Simulation summary

Formula; Case; Functional; Remark; Result
silicon (100) surface, 2×1 dimer reconstruction, with one chlorine atom on each dimer atom; reaction MoO2Cl2 → MoOCl* + O* + Cl* (in which further bonds part too, opening one of the surface's Si-Si bonds, with one of its O inserted into a bond of the surface), A = 1.18 nm² per cell; HSE06-D3(BJ)//r2SCAN+rVV10; "r2SCAN+rVV10 missed its lab check on barriers; a lower path may exist; a structure isn't fully relaxed; its electronic state is in doubt; other bonds change too; the saddle may be that of another motion"; "activation barrier relative to the adsorbed state 1.06 eV; apparent activation energy relative to the separated reactants 0.65 eV; maximum barrier from a local minimum on the reaction path 1.56 eV"
α-cristobalite SiO2(101) with 4.9 single silanols per nm²; "reaction O-SiCl3* + H2O + H2O → O-SiCl2(OH)* + HCl + H2O (co-reactant's ligand exchange; following O-H* + SiCl4 → O-SiCl3* + HCl; the grafted Si is bonded to one O of the surface), 1.63 nm² cell"; HSE06-D3(BJ)//r2SCAN+rVV10; "r2SCAN+rVV10 missed its lab check on barriers; a higher saddle may lie on the way"; "E_a from the adsorbed state 0.67 eV; TS energy vs. separated reactants -0.80 eV; reverse activation energy from an intermediate 0.49 eV; overall energy barrier including desorption (largest rise from any state to a later one) 1.41 eV"
β-Si3N4 (0001) slab with 6.0 surface NH2 and 6.0 surface NH per square nanometer; etch step (*N)2(*NH)SiF + MeOH(g) → (*N)2SiF(OCH3)···*NH2 (MeOH adding across the Si-N back bond (to *NH)), surface area of 1.50 nm² per cell; ωB97M-V//r2SCAN+rVV10 with a CCSD(T) cluster correction; r2SCAN+rVV10 missed its lab check on barriers; "E_a from the adsorbed state 2.07 eV; E_TS relative to the separated reactants 1.60 eV; E_a,rev 0.92 eV"
clean Ge(001)-2x1, Si top layer; reaction PH3(g) → PH2* + H* (dissociative adsorption) at the two atoms of one dimer (bare Si and bare Si), A = 2.56 nm² per surface cell; r2SCAN+rVV10; this method missed its lab check on barriers; "E_a from the adsorbed state 0.65 eV; TS energy vs. separated reactants -0.62 eV; reverse reaction barrier 1.79 eV"